trigonal Ti2S (space group P-3m1) by r2SCAN meta-GGA → bulk modulus 132 GPa